Calculated properties

1. GaN, Ni(Ga), charge -1, spin 1, about C1 symmetry, nucleus: Ga with 4 N at 1.90 to 1.96 Å, 3.15 Å from the atom with the most spin: HSE06 ⁶⁹Ga quadrupole coupling constant -12.2 MHz, EFG asymmetry parameter η 0.22, spin density integrated over the atom's Voronoi cell 0.004 electrons, site-projected net spin of s character (PAW sphere) 0.001 electrons, integrated p spin density inside the atomic PAW sphere 0.002 electrons, d-projected spin magnetization within the atom's PAW sphere 0.001 electrons
2. β-Ga₂O₃ (C2/m, No. 12), Vac(Ga), charge -1, spin 1, on the Ga site with 4 O at a mean 1.84 Å, about C2h symmetry, nucleus: Ga with 6 O at 1.92 to 2.09 Å, 1.97 Å from the atom with the most spin, mean of 4 alike: HSE06 ⁶⁹Ga quadrupole coupling constant 12.1 MHz, EFG asymmetry parameter η 0.14, spin density integrated over the atom's Voronoi cell -0.006 electrons, site-projected net spin of s character (PAW sphere) -0.005 electrons, integrated p spin density inside the atomic PAW sphere -0.007 electrons, d-projected spin magnetization within the atom's PAW sphere 0.002 electrons